First-principles data

| Crystal | Case | Functional | Remark | Quadrupole coupling C_Q of ¹⁷O [MHz] |
|---|---|---|---|---|
| InGaZnO4 in a low-density amorphous state at 5.24 g/cm³ | O atom (bonded to 1 In, 1 Ga and 2 Zn; 2.69 Å from the defect) at an O vacancy holding one H (charge -1; as H on metal; the missing O was bonded to 2 In and 1 Ga; nearest metals In at 1.6 Å, In at 2.0 Å, In at 2.9 Å, In at 3.5 Å and Ga at 3.5 Å) | HSE06 on r²SCAN geometries | such values missed their lab check; a learned potential made the glass; metals trap two of the electrons, and in HSE06 such forms are almost never as stable as charge +1 | -1.52 |